First-principles data

Q: What does HSE06 give for Mg substituting for Sc (Mg_Sc) (next to 2 As, 3 P and 1 Sb) in As2P3SbSc6 (#2) (1 in 18)?
A: The substitution energy is 2.53 eV.

Q: What does r2SCAN give for a neutral Au vacancy (site 3 of 7) in Au14CuGe (Amm2) (32-atom cell, from the pure elements)?
A: The formation energy is 0.16 eV.

Task: estimate the r2SCAN+D3(BJ) result for the (010) facet of As2Ga3InN2 (#8) (7.2 Å film).
Answer: surface energy 0.07 J/m2

Task: estimate the HSE06 result for the (100) surface of Cs2AuMnBr6 (I4/mmm) (7.7 Å film).
Answer: largest spin moment on one atom 4.059 μB